DFT results

SnMnCu$_{2}$ in Cmcm, (100) biaxial strain, ε = -2.25% by WC -> density of states within about 0.2 eV of the Fermi level 0.507 states/eV per atom, spin polarisation near the Fermi level -28.37 %, largest spin moment on one atom 3.406 μB [lab value: unstrained SnMnCu2 (Heusler, Fm-3m): ordered moment 4.1 μB (for Mn)]
sodium tetrachlorobismuthate (NaBiCl$_{4}$), sheet, ε$_{biax}$ = +1% in plane by PBEsol -> electron affinity 4.74 eV
SnCdPtCa in Amm2, (010) biaxial strain, ε = +3% by PBE -> density of states within about 0.2 eV of the Fermi level 0.390 states/eV per atom
Sn$_{2}$LaKO$_{6}$ in P4/mmm by MACE-MPA-0 (machine-learned potential) (remark: without LO-TO splitting) -> highest zone-center phonon 705 cm-1
γ-indium(III) sulfide in P$\bar{3}$m1 by PBE+D3(BJ) -> elastic constant C33 40.79 GPa, elastic constant C44 10.40 GPa, Poisson's ratio (Hill average) 0.282
TiHfLaKO$_{6}$ in F$\bar{4}$3m by PBEsol -> volume 12.6 Å³/atom
SnWS2Se2 in P2/m by rev-vdW-DF2 -> shortest distance from S to its first shell of neighbours 2.447 Å, longest distance from S to its first shell of neighbours 2.690 Å
GaSb$_{2}$BN$_{4}$ in Pmm2 by LDA -> density of states within about 0.2 eV of the Fermi level 0.371 states/eV per atom
CuNi in P$\bar{6}$m2 by PBEsol -> mean Fermi velocity 3.442 10⁵ m/s, energy relative to the P4/mmm structure -22.22 meV/atom
Zn2SeTe in P-4m2 by Stillinger-Weber (force field) -> volume 25.6 Å³/atom
Sn2Si2CGe3 in R3m by PET-MAD-S 1.6 (machine-learned potential) -> volume 21.6 Å³/atom
Al$_{3}$In$_{3}$Au$_{2}$Co$_{2}$ in Pm, (001) biaxial strain, ε = +1.2% by LDA -> volume 17.1 Å³/atom